crystal; symmetry; case; method; remark; specific surface energy [J/m^2]
orthorhombic NbPd₂₃Sr₈O₃₂; Imm2, no. 44; (1 0 1) surface; r2SCAN meta-GGA; -; 1.42
hexagonal KSbTeO₆; P6̄c2, no. 188; (0001) surface; r2SCAN+rVV10; may be polar; 1.05
monoclinic CuNi₂B; C2/m, no. 12; (0 0 1) surface, ISPIN = 1; RPBE; -; 1.43
orthorhombic Co₂MoTa₃; Fmm2, no. 42; (1 0 0) surface, ISPIN = 1; r2SCAN meta-GGA; -; 3.06
trigonal Ta₂Mn₄O₉; P3̄c1, no. 165; (101̄2) surface; r2SCAN+U; -; 0.94
orthorhombic Co₂FeB; Pnma, no. 62; (0 2 1) surface; r2SCAN meta-GGA; -; 2.74
rhombohedral ordered Hf₀.₂₅Ti₀.₇₅N; R3̄m, no. 166; (011̄8) surface; r2SCAN meta-GGA; -; 1.47
monoclinic Hf₅N₂; C2/c, no. 15; (5 1 0) surface; DFT-LDA; -; 2.27